- amorphous InGaZnO4 of low density (5.53 g/cm³), In atom (with a share of the trapped electrons; neighbours O at 2.12, 2.20 and 2.20 Å; nearest metal In at 2.88 Å; 5.23 Å from the defect) at interstitial H (charge -1; as a hydroxyl; nearest metals In at 2.5 Å, Ga at 2.5 Å, Ga at 2.6 Å, Zn at 2.6 Å and In at 3.1 Å): r2SCAN (remark: such values missed their lab check, which had only other elements; a learned potential made the glass; metals trap two of the electrons, and in HSE06 such forms are almost never as stable as charge +1; includes a lasting rearrangement of the glass) quadrupole coupling C_Q of ¹¹⁵In 403 MHz, field-gradient asymmetry η 0.63